Computed values

According to PBEsol, Hg5Se4Te (space group R3m, #160) (biaxially strained by -1.5% in the (0001) plane) has an elastic strain energy of 3.539 meV atom⁻¹ and a ⟨σ_∥⟩ (tension positive) of -1.233 GPa.